First-principles data

Crystal, Symmetry, Case, Theory, Remark, Result
SrCaMg4O6, C2/m, +1.5% biaxial strain in the (001) plane, r2SCAN meta-GGA, -, ΔE vs. the undeformed cell 4.424 meV/atom; average in-plane stress (σ_xx + σ_yy)/2 (tensile > 0) 4.159 GPa
ordered CdSe0.125Te0.875, Fmm2, -, MACE-MPA-0 (machine-learned potential), -, ΔE_f -0.5 eV/atom
Cs5AuO2Te, P4/mmm, +0.75% uniaxial strain along [001], SevenNet-l3i5 (machine-learned potential), -, ΔE vs. the undeformed cell 0.188 meV/atom; uniaxial stress (tension positive) 0.195 GPa
PtPd3Ni4, I4/mmm, -, DFT (PBEsol), -, electronic DOS in a window of about ±0.2 eV centered on the Fermi energy 1.556 states/eV per atom; DOS spin polarization near E_F -68.33 %; maximum local spin moment 0.750 μ_B; orbital part of the moment on the most strongly magnetic element 0.061 μ_B
ordered Hg0.4Cd0.6Se0.8Te0.2, Imm2, +2% (100) biaxial strain, r2SCAN meta-GGA, -, maximum first-shell bond length around cadmium 2.826 Å; ε_⊥ (normal to the (100) plane) -1.897 %
N3Cl (chlorine azide), Cmc2_1, at p = 1 GPa, vdW-DF, -, volume per atom 17 Å3/atom
Ag7Ga2, P-3m1, uniaxial [0001] strain of -1%, r2SCAN-L, -, volume per atom 17 Å3/atom
YAlO2S, P4mm, -1.2% (001) biaxial strain, DFT (PBEsol), -, volume per atom 14 Å3/atom
NaSnH, P21/m, -, r2SCAN meta-GGA, -, ΔE_f -0.2 eV/atom
C11H17NSe3, P1, -, HSE06+D3, doubtful: the cell isn't fully relaxed, average electron effective mass 3.72 m0
ordered Sr0.5Ca0.5F2, P4/mmm, -2% (001) biaxial strain, r2SCAN meta-GGA, -, m_h* (harmonic average over directions) 2.258 m0; ΔE vs. the undeformed cell 6.084 meV/atom; average in-plane stress (σ_xx + σ_yy)/2 (tensile > 0) -3.373 GPa
RhTi4Al5, P4/mmm, -, r2SCAN+SOC, -, electronic DOS in a window of about ±0.2 eV centered on the Fermi energy 0.751 states/eV per atom
LuTaO4 (lutetium tantalate), Cmc2_1, -, DFT (PBEsol), -, Debye temperature (elastic) 381.8 K
MoRuIrO6, P3m1, "-3.6% (0001) biaxial strain, out-of-plane dimension fixed", PBEsol+DMFT, -, largest lasting magnetic moment of any d shell in the paramagnetic regime 1.757 μ_B; maximum equal-time d-shell moment 2.122 μ_B
CsIO3 (cesium iodate), R3m, "-2.4% (0001) biaxial strain, out-of-plane dimension fixed", BLYP, -, m_h* (harmonic average over directions) 0.880 m0; ΔE vs. the undeformed cell 4.171 meV/atom; average in-plane stress (σ_xx + σ_yy)/2 (tensile > 0) -1.305 GPa
C6H4Br2O2S, Pc, -, HSE06+D3(BJ), -, theoretical direct band gap 4.203 eV; m_h* (harmonic average over directions) 4.306 m0